Calculated properties

Within PBEsol, AsGeMgSb (I2_12_12_1, #24) is found to have an atomic volume of 28 Å^3/atom. Ag4AuCaMg (I-4m2, #119) was studied in BEEF-vdW, where its atomic volume equals 21 Å^3/atom.